Simulation summary

With DFT-HSE06, we obtain for Hg on Ga's site in InGaZnO4 in P2/m (with its cations ordered, net spin 0 μB at charge +1 and 1 μB at charge 0) (remark: such values missed their lab check) an emission FWHM at 0 K for electron capture in charge state +1 of 0.50 eV.